First-principles data

1st TS of Al-N scission in AlN wet etching (etchant HF, water solvent, cluster model Al(OH)2(H2O)-NH2), 3 further explicit waters, etchant at 1 mol/L, a path on which the metal first binds the new group; at this point: Al-F forms and H transfer / B3LYP-D4/C-PCM / d(Al–N) for the bond to the leaving group: 1.988 Å / abs(ν_imag): 115 cm⁻¹ / length of the forming Al–F bond: 2.546 Å / forming bond–leaving group bond angle: 173 deg
intermediate of the gas-phase ligand exchange Zr(N(CH3)2)4 + AlCl3 → Zr(N(CH3)2)3Cl + Al(N(CH3)2)Cl2, singlet state, off-pathway, with both old and new bonds present / ωB97X-D3(BJ) / Al–N distance (bond formed in the reaction): 1.89 Å / Al–N Mayer BO (bond made in the reaction): 0.70
product complex of the gas-phase ligand exchange Hf(N(CH3)2)3Cp + Al(CH3)3 → Hf(N(CH3)2)2(CH3)Cp + Al(N(CH3)2)(CH3)2, singlet spin state / ωB97X-D3(BJ) / Al–N distance (bond formed in the reaction): 1.92 Å / Al–N Mayer BO (bond made in the reaction): 0.64
product complex of the gas-phase ligand exchange Hf(N(CH3)2)3Cp + AlH3 → HfH(N(CH3)2)2Cp + AlH2(N(CH3)2), singlet spin state / ωB97X-D3(BJ) / Al–N distance (bond formed in the reaction): 1.92 Å / Al–N Mayer BO (bond made in the reaction): 0.67